Cu$_{4}$RhTi (No. 216)
functional: optB88-vdW
density of states within about 0.4 eV of the Fermi energy: 0.632 states/eV per atom

GaPtZr (No. 190), Hf substitutional on Zr, site fraction 1/12
functional: DFT-LDA
density of states within about 0.4 eV of the Fermi energy: 0.410 states/eV per atom